Simulation summary

| crystal | space group | case | functional | remark | result |
|---|---|---|---|---|---|
| TiCs₂ClBr₅ | I4mm | - | PET-MAD-S 1.6 (machine-learned potential) | - | c44 8.04 GPa; νH 0.274; longitudinal acoustic velocity (polycrystalline average) 2.285 km/s; transverse wave speed cT in a polycrystalline solid 1.274 km/s; θD from elastic constants 130.2 K |
| ScAg₂SbSe₄ | Cmme | - | DFT-PBEsol | - | V/N 22.0 Å3/atom |
| Al₅Pt₂Ir₃ | P4/mmm | -1% biaxial strain in the (001) plane | DFT (r2SCAN) | - | density of states within about 0.2 eV of the Fermi energy 0.233 states/eV per atom; strain energy per atom 2.389 meV per atom; mean biaxial stress (tension positive) -2.720 GPa |
| Pd₇Ge | Fm-3m | - | GFN1-xTB (tight binding) | - | G_VRH 14.52 GPa; Young's modulus (Voigt–Reuss–Hill average) 42.06 GPa; c11 145.8 GPa; c12 131.7 GPa; c44 23.47 GPa; νH 0.449 |
| CuRu₃Y₂ | R-3m | +1.2% biaxial strain in the (0001) plane | PET-MAD-S 1.6 (machine-learned potential) | - | strain energy per atom 4.000 meV per atom; mean biaxial stress (tension positive) 3.026 GPa |
| Cd₂PtY₃ | P-3m1 | - | DFT (r2SCAN) | - | V/N 24.0 Å3/atom |
| ordered AgCNTe₀.₇₅S₀.₂₅ | Pm | - | DFT-PBEsol | - | strong optical absorption onset E_onset at 10 μm⁻¹ 2.675 eV; R(589 nm) 20.16 %; refractive index n (λ = 589 nm) 2.619; refractive index n (λ = 193 nm) 1.725; k at 193 nm 1.091 |
| BiIn₂Ni₅ | I4/mmm | - | PET-OMat-S (machine-learned potential) | - | lowest zone-center optical phonon frequency (negative if imaginary) -68.65 1/cm |
| Ca2N2Br | C2/c | - | DFT-PBEsol | doubtful: the average over energy may be far from the value at the Fermi level itself, and can even change the other way | density of states within about 0.2 eV of the Fermi energy 0.417 states/eV per atom |
| 4H-SiC | - | started as P63mc (form 2) | PET-OMAD-S (machine-learned potential) | - | relative energy E_rel (reference: R3m structure) -0.38 meV per atom |
| Cd₅MgTe₆ | P3m1 | - | DFT-PBEsol | - | V/N 33.8 Å3/atom |
| Sc₃Y₃C₂ | C2/m | C2/m order with 50% unlike pairs | hybrid DFT (HSE06) | - | density of states within about 0.2 eV of the Fermi energy 0.665 states/eV per atom |
| BaSrO2 | P-3m1 | - | DFT-PBEsol | - | formation energy from the elements -2.65 eV per atom |
| GaTa₂Cl₆ | C2/m | - | r²SCAN+rVV10 | - | density of states within about 0.2 eV of the Fermi energy 0.077 states/eV per atom |
| HfMnCu₂S₄ | I-42m | +2% biaxial strain in the (010) plane, other dimensions held | DFT (r2SCAN) | - | me* 1.20 m_0 |
| PdPtSi₂ | P2₁/m | +3.6% biaxial strain in the (010) plane, other dimensions held | DFT (r2SCAN) | - | average nearest-neighbor distance 2.462 Å; d_min(Pd–first shell) 2.465 Å; longest Pd–neighbour distance in the first coordination sphere 3.014 Å |